Computed values

Crystal; Symmetry; System; Functional; Remark; Result
m-HfO2(001) on a-SiO2; -; "O atom (bonded to 1 Si at 1.66 Å and 2 Hf at 2.18 to 2.26 Å; 2.1 Å from the defect's centre; 0.1 Å into the amorphous SiO2 from the interface) at an O vacancy (charge +2; 0.5 Å into the monoclinic HfO2 from the interface) in a stack"; HSE06 ΔSCF; "atoms' shifts narrowly missed their lab check; one small model of the interface; atoms move off their sites; includes this model's interface dipole"; core-level O 1s binding-energy shift (relative to the mean line inside the monoclinic HfO2 without the defect) 1.90 eV
a-In–Ga–Zn–O with cation ratio In:Ga:Zn = 4:2:3; -; "O atom (of a hydroxyl; neighbours Zn at 1.97 Å (which has 4 O), In at 2.15 Å (5 O), Zn at 2.24 Å (4 O); H at 1.005 Å; 1.0 Å from the defect) at interstitial H (charge +1; as a hydroxyl; nearest metals Zn at 2.4 Å, In at 2.5 Å, Zn at 2.6 Å, In at 2.7 Å and Ga at 3.0 Å)"; LAK ΔSCF on r2SCAN geometries; "a learned potential made the glass; without the cell's charged background, about 0.2 eV higher per unit of positive charge"; core-level O 1s binding-energy shift (relative to its element's mean in the defect-free film) 1.63 eV
monoclinic hafnia; P2_1/c; substitutional zirconium on the hafnium site complexed with hydrogen at an interstitial site (Zr_Hf–H_i), charge +1, atom: O with 1 H at 0.98 Å, 2 Hf at 2.18 to 2.19 Å and 1 Zr at 2.30 Å, 1.0 Å from the defect; HSE06 ΔSCF on r2SCAN geometries; such values missed their lab check; "core-level O 1s binding-energy shift (relative to the same site in the perfect crystal) 2.55 eV; core-level O 1s binding-energy shift (relative to the mean over O's sites in the perfect crystal) 2.29 eV"
amorphous Al2O3 on β-Ga2O3(-201); -; "O atom (bonded to 3 Al at 1.75 to 1.87 Å; 3.0 Å from the defect's centre; 3.4 Å into the amorphous Al2O3 from the interface) at an O vacancy (charge +2; 5.4 Å into the amorphous Al2O3 from the interface) in a stack"; HSE06 ΔSCF; "atoms' shifts narrowly missed their lab check; one small model of the interface; the glass has partly ordered; includes a wider rearrangement of the stack; atoms move off their sites; includes this model's interface dipole"; core-level O 1s binding-energy shift (relative to the mean line inside the β-Ga2O3 without the defect) 0.99 eV
amorphous InGaZnO4; -; O atom (neighbours Ga at 1.88 Å (which has 4 O), Ga at 1.95 Å (5 O), Zn at 2.03 Å (4 O), In at 2.14 Å (5 O)), defect-free, quenched sample 8; LAK ΔSCF on r2SCAN geometries; "not checked against measurements; a learned potential made the glass"; core-level O 1s binding-energy shift (relative to its element's mean in the defect-free film) 1.10 eV
Al2O3 film on the As-terminated GaAs(001) substrate; -; "O atom (bonded to 2 Al at 1.69 to 1.72 Å with an angle of 122°; 3.7 Å into the amorphous Al2O3 from the interface) in a stack"; r2SCAN ΔSCF on HSE06 geometries; "atoms' shifts narrowly missed their lab check; one small model of the interface"; core-level O 1s binding-energy shift (relative to the mean line inside the amorphous Al2O3) -1.75 eV
SiO2 layer on the (001) surface of silicon; -; "added O atom (bonded to 1 H at 1.05 Å and 1 Si at 1.57 Å with an angle of 119°; 2.8 Å into the amorphous SiO2 from the interface) at a Si dangling bond (backed by three O) with added O (charge -1; 3.0 Å into the amorphous SiO2 from the interface) in a stack"; r2SCAN ΔSCF on HSE06 geometries; "atoms' shifts narrowly missed their lab check; one small model of the interface; a bond of the stack has broken"; core-level O 1s binding-energy shift (relative to the mean line inside the amorphous SiO2 without the defect) -2.49 eV
indium zinc oxide (amorphous, 1 In per 3 Zn); -; "O atom (neighbours Zn at 1.90 Å (which has 4 O), Zn at 1.92 Å (4 O), Zn at 2.01 Å (4 O), In at 2.36 Å (6 O); H at 2.27 Å; 2.27 Å from the defect) at interstitial H (charge -1; as H on metal; nearest metals Zn at 1.6 Å, Zn at 1.7 Å, In at 2.7 Å, Zn at 2.7 Å and In at 2.8 Å)"; HSE06 ΔSCF on r2SCAN geometries; "not checked against measurements; a learned potential made the glass; usually not the lowest form at this charge; without the cell's charged background, about 0.2 eV higher per unit of positive charge"; core-level O 1s binding-energy shift (relative to its element's mean in the defect-free film) -0.23 eV
a-In–Ga–Zn–O with cation ratio In:Ga:Zn = 1:2:1; -; "O atom (neighbours Ga at 1.85 Å (which has 4 O), Ga at 1.86 Å (4 O), Ga at 1.88 Å (5 O); 2.97 Å from the defect) at an O vacancy holding one H (charge +1; as H on metal; the missing O was bonded to 3 Ga; nearest metals Ga at 1.9 Å, Ga at 2.3 Å, Ga at 2.3 Å, Zn at 2.5 Å and Ga at 3.4 Å)"; r2SCAN ΔSCF; "not checked against measurements; a learned potential made the glass; without the cell's charged background, about 0.2 eV higher per unit of positive charge"; core-level O 1s binding-energy shift (relative to its element's mean in the defect-free film) 0.37 eV
Al2O3/Al0.25Ga0.75N(0001); -; "O atom (bonded to 3 Al at 1.75 to 1.83 Å; 2.4 Å from the defect's centre; 1.3 Å into the amorphous Al2O3 from the interface at the N face (000-1) of Al0.25Ga0.75N) at an O vacancy (charge 0; 2.9 Å into the amorphous Al2O3 from the interface at the N face (000-1) of Al0.25Ga0.75N) in a stack"; PBEsol ΔSCF on HSE06 geometries; "atoms' shifts narrowly missed their lab check; one small model of the interface; the glass has partly ordered"; "core-level O 1s binding-energy shift (relative to the mean line inside the amorphous Al2O3 without the defect) 0.56 eV; initial-state part of the O 1s shift (relative to the mean line inside the amorphous Al2O3 without the defect) 0.68 eV; final-state (screening) part of the O 1s shift (relative to the mean line inside the amorphous Al2O3 without the defect) -0.12 eV"
amorphous In-Ga-Zn oxide (In:Ga:Zn = 1:3:6); -; "O atom (of a hydroxyl; neighbours Ga at 1.85 Å (which has 5 O), Ga at 2.04 Å (5 O); H at 0.982 Å; 0.98 Å from the defect) at interstitial H (charge +1; as a hydroxyl; nearest metals Zn at 2.4 Å, Ga at 2.4 Å, Ga at 2.5 Å, Ga at 2.5 Å and Zn at 2.6 Å)"; HSE06 ΔSCF on r2SCAN geometries; "a learned potential made the glass; includes a lasting rearrangement of the glass; without the cell's charged background, about 0.2 eV higher per unit of positive charge"; core-level O 1s binding-energy shift (relative to its element's mean in the defect-free film) 1.10 eV
bare Ir(111) slab; -; O atom (bonded to S, and to Ir of the surface) of intact adsorbed SO2, θ = 0.98 nm⁻²; RPBE ΔSCF on r2SCAN+rVV10 geometries; not checked against measurements; core-level O 1s binding-energy shift (relative to O bonded to S in gaseous SO2, after adding the adsorbate-free surface's work function) -4.10 eV
dried a-SiO2 slab with a free OH coverage of 1.4 nm⁻² and strained Si exposed at the surface; -; "O atom (in C6H15O3Si; bonded to C and Si; one of 2 alike) of reacted Si(OEt)4 (split into C6H15O3Si (on O) and C2H5O (on Si)), θ = 0.69 nm⁻²"; HSE06 ΔSCF on r2SCAN+rVV10 geometries; "not checked against measurements; one small patch, and a learned potential made the glass; the surface is metastable, as it has a lower form; other products may be lower"; core-level O 1s binding-energy shift (relative to O bonded to C and Si in gaseous Si(OEt)4) 0.10 eV
bilayer of a-HfO2 on top of a-Al2O3; -; "O atom (bonded to 4 Hf at 2.11 to 2.59 Å; 4.5 Å from the defect's centre; 3.4 Å into the amorphous HfO2 from the interface) at an O vacancy (charge +1; spin moment 1 μB; 4.1 Å into the amorphous HfO2 from the interface) in a stack"; r2SCAN ΔSCF on HSE06 geometries; "atoms' shifts narrowly missed their lab check; one small model of the interface; the mean of any spin-split line; includes a wider rearrangement of the stack"; core-level O 1s binding-energy shift (relative to the mean line inside the amorphous HfO2 without the defect) -0.10 eV
zinc-blende Si0.5Ge0.5; -; fluorine at an interstitial site complexed with oxygen at an interstitial site (F_i–O_i), an ordered alloy, charge -1, atom: O with 1 Si at 1.63 Å and 1 Ge at 1.82 Å, part of the defect; PBEsol ΔSCF on r2SCAN geometries; "such values missed their lab check; one k-point can split like atoms by about 0.3 eV"; core-level O 1s binding-energy shift (relative to interstitial O at charge 0) -0.39 eV
amorphous In2O3; -; "O atom (neighbours In at 2.07 Å (which has 4 O), In at 2.13 Å (5 O), In at 2.16 Å (5 O); 2.73 Å from the defect) at an O vacancy holding two H (charge 0; as two H on metals; the missing O was bonded to 4 In; nearest metals In at 2.0 Å, In at 2.1 Å, In at 2.9 Å, In at 3.2 Å and In at 3.6 Å)"; LAK ΔSCF on r2SCAN geometries; "not checked against measurements; a learned potential made the glass; the structure isn't a minimum in HSE06"; core-level O 1s binding-energy shift (relative to its element's mean in the defect-free film) -0.34 eV
bilayer of a-ZrO2 on top of a-Al2O3; -; "O atom (bonded to 3 Zr at 2.08 to 2.31 Å; 5.2 Å from the defect's centre; 4.5 Å into the amorphous ZrO2 from the interface) at an O vacancy (charge +1; spin moment 1 μB; 1.7 Å into the amorphous ZrO2 from the interface) in a stack"; r2SCAN ΔSCF on HSE06 geometries; "atoms' shifts narrowly missed their lab check; one small model of the interface; the mean of any spin-split line; includes a wider rearrangement of the stack; the carrier is trapped on other atoms nearby"; core-level O 1s binding-energy shift (relative to the mean line inside the amorphous ZrO2 without the defect) 0.26 eV
amorphous In-Ga-Zn oxide (In:Ga:Zn = 4:1:1); -; "O atom (of a hydroxyl; neighbours In at 2.18 Å (which has 6 O), In at 2.21 Å (6 O); H at 0.980 Å; 0.98 Å from the defect) at interstitial H (charge -1; as a hydroxyl; nearest metals In at 2.3 Å, Zn at 2.4 Å, In at 2.6 Å, In at 2.7 Å and In at 3.4 Å)"; HSE06 ΔSCF on r2SCAN geometries; "a learned potential made the glass; it may ionize in a larger cell; metals trap two of the electrons, and in HSE06 such forms are almost never as stable as charge +1; includes a lasting rearrangement of the glass; without the cell's charged background, about 0.2 eV higher per unit of positive charge"; core-level O 1s binding-energy shift (relative to its element's mean in the defect-free film) 0.86 eV
a-In–Ga–Zn–O with cation ratio In:Ga:Zn = 2:1:3; -; "O atom (of a hydroxyl; neighbours Zn at 1.98 Å (which has 4 O), In at 2.16 Å (5 O), Zn at 2.33 Å (4 O); H at 1.014 Å; 1.01 Å from the defect) at an O vacancy holding two H (charge +2; as one H on metal and a hydroxyl; the missing O was bonded to 1 In and 2 Zn; nearest metals Zn at 1.9 Å, In at 2.2 Å, Zn at 2.4 Å, In at 3.1 Å and Zn at 3.6 Å)"; HSE06 ΔSCF on r2SCAN geometries; "a learned potential made the glass; without the cell's charged background, about 0.2 eV higher per unit of positive charge"; core-level O 1s binding-energy shift (relative to its element's mean in the defect-free film) 1.17 eV
a-In–Ga–Zn–O with cation ratio In:Ga:Zn = 3:1:2; -; "O atom (of a hydroxyl; neighbours In at 2.11 Å (which has 5 O), In at 2.14 Å (6 O); H at 0.988 Å; 0.99 Å from the defect) at interstitial H (charge +1; as a hydroxyl; nearest metals In at 2.4 Å, In at 2.6 Å, In at 2.8 Å, In at 2.9 Å and In at 3.4 Å)"; HSE06 ΔSCF on r2SCAN geometries; "a learned potential made the glass; without the cell's charged background, about 0.2 eV higher per unit of positive charge"; core-level O 1s binding-energy shift (relative to its element's mean in the defect-free film) 1.08 eV
W(001)/o-Hf0.5Zr0.5O2/W(001) heterostructure with excess O at an areal density of 6.0 nm⁻²; -; "added O atom (bonded to 6 W at 1.96 to 2.52 Å; 3.0 Å into the electrode from the electrode's outer plane that the polarization points towards) at interstitial O (3.0 Å into the electrode from the electrode's outer plane that the polarization points towards) in a stack"; r2SCAN ΔSCF; "atoms' shifts narrowly missed their lab check; one small model of the interface; the stack has a lower, rebuilt form; the shift's zero is unsure by a few tenths of an eV; includes this model's interface dipole"; core-level O 1s binding-energy shift (relative to the mean line 3 to 5.5 Å from the metal in the orthorhombic Hf0.5Zr0.5O2 without the defect) 1.68 eV
bare (010) surface of NiSi (space group Pnma, b < a and b < c); -; "O atom (in OH; bonded to H, and to Si of the surface) of reacted CF3COOH (split into OH (on Si) and C2F3O (on Ni and Si)), θ = 0.89 nm⁻²"; r2SCAN ΔSCF on r2SCAN+rVV10 geometries; "not checked against measurements; the thin slab distorts; the surface is metastable, as it has a lower form; other products may be lower"; "core-level O 1s binding-energy shift (relative to O bonded to H and C in gaseous CF3COOH, after adding the adsorbate-free surface's work function) -5.38 eV; initial-state part of the O 1s shift (relative to O bonded to H and C in gaseous CF3COOH, after adding the adsorbate-free surface's work function) -2.19 eV; final-state (screening) part of the O 1s shift (relative to O bonded to H and C in gaseous CF3COOH, after adding the adsorbate-free surface's work function) -3.19 eV"
indium zinc oxide (amorphous, 5 In per 1 Zn); -; O atom (neighbours In at 2.14 Å (which has 6 O), In at 2.16 Å (5 O), In at 2.16 Å (6 O), In at 2.32 Å (6 O)), pristine, quenched model 1; LAK ΔSCF on r2SCAN geometries; "not checked against measurements; a learned potential made the glass"; core-level O 1s binding-energy shift (relative to its element's mean in the defect-free film) 0.28 eV
bare W(110) slab; -; O atom (bonded to H and C, and to W of the surface) of intact adsorbed HCOOH, θ = 0.88 nm⁻²; r2SCAN ΔSCF on r2SCAN+rVV10 geometries; not checked against measurements; "core-level O 1s binding-energy shift (relative to O bonded to H and C in gaseous HCOOH, after adding the adsorbate-free surface's work function) -2.47 eV; initial-state part of the O 1s shift (relative to O bonded to H and C in gaseous HCOOH, after adding the adsorbate-free surface's work function) 1.04 eV; final-state (screening) part of the O 1s shift (relative to O bonded to H and C in gaseous HCOOH, after adding the adsorbate-free surface's work function) -3.51 eV"